Calculated properties

TaSTe in P-6m2
functional: PBE+D3(BJ)
crystal density: 8.796 g/cm^3
average nearest-neighbour interatomic distance: 2.639 angstrom
unit-cell parameter a: 3.373 angstrom
unit-cell edge length c: 13.06 angstrom
⟨dNN⟩ (Ta site, 6-fold coordination): 2.639 angstrom

ordered Mg0.5Zn0.5O in R3m, +2.4% biaxial strain in the (0001) plane
functional: DFT (PBEsol)
V/N: 12 Å^3/atom

BiSb3SeTe5 in R3m, +1% biaxial strain in the (0001) plane
functional: PBE+D3(BJ)
unit-cell parameter a: 4.301 angstrom
unit-cell edge length c: 58.67 angstrom
crystal density: 6.845 g/cm^3
average nearest-neighbour interatomic distance: 3.034 angstrom
shortest Te–neighbor distance in the first coordination shell: 3.008 angstrom
maximum first-shell Te–neighbour separation r_max: 3.232 angstrom

NbWSe3Te in P3m1, +1% biaxial strain in the (0001) plane
functional: rev-vdW-DF2
V/N: 23 Å^3/atom